DFT results

CdSiN2 in R3m, at 16 GPa by rSCAN (remark: doubtful: the gap is so narrow that the bands may be crossed or inverted) → calculated smallest valence-to-conduction band gap at the same k-point 0.086 eV
SrBiO2I in #63, +1% biaxial strain in the (010) plane by PBE0@PBE → calculated smallest valence-to-conduction band gap at the same k-point 4.923 eV
CdGa2GeN4 in #82, +1.5% biaxial strain in the (001) plane by DFT-PBEsol → calculated smallest valence-to-conduction band gap at the same k-point 0.861 eV
Mg3CdZn4O8 in #6 by PW91 → calculated smallest valence-to-conduction band gap at the same k-point 1.270 eV
GeBi2Te4, nanosheet, +1% biaxial strain in its plane by hybrid DFT (HSE06) → calculated smallest valence-to-conduction band gap at the same k-point 0.911 eV
LuScSi2O7 in C2, at 4 GPa by DFT-PBE → calculated smallest valence-to-conduction band gap at the same k-point 4.913 eV
anatase TiO2 in I41/amd by DFT-PBE → calculated smallest valence-to-conduction band gap at the same k-point 2.418 eV; vs measured: smallest direct gap 3.5 eV (anatase)
BSbO4 in #141 by DFT (r2SCAN) → calculated smallest valence-to-conduction band gap at the same k-point 2.432 eV
ScNiP in #216 by DFT (r2SCAN) → calculated smallest valence-to-conduction band gap at the same k-point 1.409 eV
ScAlO3 in #167 by DFT-PBEsol → calculated smallest valence-to-conduction band gap at the same k-point 3.999 eV
Cd2SeTe in #160 by PBE+U → calculated smallest valence-to-conduction band gap at the same k-point 0.153 eV
Si2N2O in #36, +2% uniaxial strain along [100], other dimensions held by SCAN → calculated smallest valence-to-conduction band gap at the same k-point 5.143 eV